First-principles data

CuInP2S6-type monolayer of AgBiP2Se6 in its polar form, the polar form is taken with its dipole pointing up, in an applied vertical field D/ε0, positive upward, atoms held fixed, steps are vacuum above minus below, without the applied field's own drop; DFT (LDA) (remark: not checked against measurements); electrostatic potential step at D/ε0 = -2 V/nm: -918.6 mV; electrostatic potential step at D/ε0 = -1 V/nm: -359.2 mV; electrostatic potential step at D/ε0 = -0.4 V/nm: -23.5 mV; electrostatic potential step at D/ε0 = 0 V/nm: 200.2 mV; electrostatic potential step at D/ε0 = 0.4 V/nm: 423.9 mV; electrostatic potential step at D/ε0 = 1 V/nm: 759.5 mV